HSE06 predicts that a neutral Si-on-Pt antisite in Pt4GaSi [P4/mmm] (24-atom cell, from the pure elements) (remark: doubtful: it includes the strain energy of another functional's geometry) has an E_form of 2.78 eV.
MACE-MPA-0 (machine-learned potential) predicts that a neutral Sr-site vacancy (V_Sr) in BiF₂Sr₂ [No. 139] (25-atom cell, from the pure elements) has an E_form of 2.94 eV.